Task: estimate the DFT (r2SCAN) result for Lu4Ti3O12 [R-3, no. 148].
Answer: volume 11.1 Å³ per atom

Q: What does PET-OMat-S (machine-learned potential) give for MgCdB4H16 [Cmm2, no. 35]?
A: The formation enthalpy is -0.12 eV atom⁻¹.

Task: estimate the DFT (r2SCAN) result for Sn2PbSi2 [R3m, no. 160].
Answer: volume 30.0 Å³ per atom

Task: estimate the DFT (LDA) result for AgBiSe2 [P4/mmm, no. 123].
Answer: formation enthalpy -0.11 eV atom⁻¹
Measurements on AgBiSe2 (P-3m1) find a formation enthalpy of -0.244 eV/atom (298 K, EMF).

Task: estimate the revPBE result for Mg2LaTaO6 [R-3].
Answer: average electron effective mass 1.60 m_0

Task: estimate the DFT-PBE result for SnSi3O8 [C2/m] (+2% uniaxial strain along [010]).
Answer: calculated E_g 2.89 eV

Task: estimate the DFT (LDA) result for Zn2SbBr [R3m, no. 160] (in the unit cell of Zn2AsBr).
Answer: DOS within ~0.2 eV of E_F 0.151 states/eV per atom and mean Fermi speed 4.512 10⁵ m/s

Task: estimate the PET-MAD-S 1.6+D3(BJ) (machine-learned potential) result for Rb2PtF6 [P-3m1, no. 164].
Answer: volume 15.9 Å³ per atom

Task: estimate the DFT-PBE result for a sheet of Bi4S3Te3 (remark: without LO-TO splitting).
Answer: ω_max(Γ) 222 1/cm

Task: estimate the DFT-PBEsol result for a sheet of InSbS3.
Answer: E_vac − E_VBM 6.02 eV

Task: estimate the PBE+D3(BJ) result for Nb2S3Te [P3m1, no. 156].
Answer: cell length a 3.378 Å, c 12.26 Å, density ρ 5.615 g/cm3 and nearest-neighbor distance averaged over all atoms 2.517 Å

Task: estimate the MACE-MPA-0 (machine-learned potential) result for Mg2TiGeO6 [R3, no. 146].
Answer: arithmetic mean of the Voigt and Reuss shear moduli 82.47 GPa, Hill-averaged Young's modulus 210.5 GPa, C11 281.0 GPa, C12 118.6 GPa, C13 83.08 GPa and C33 282.0 GPa